Formula; System; Method; Remark; Stable charge state with the Fermi level at the VBM of orthorhombic HfO₂ [e]; Favored charge state at EF = EC of orthorhombic HfO₂ [e]
an O vacancy near the interface of orthorhombic HfO2(100) on amorphous Al2O3; 4.6 Å into the orthorhombic HfO2 from interface 2, at a site bonded to 3 Hf; HISS; "one site in one model; shallow levels aren't counted"; 2; -2
an O vacancy near the interface of orthorhombic HfO2(100) on amorphous SiO2; 2.1 Å into the amorphous SiO2 from interface 2, at a site bonded to 2 Si; r2SCAN; "one site in one model; shallow levels aren't counted"; 2; 0.00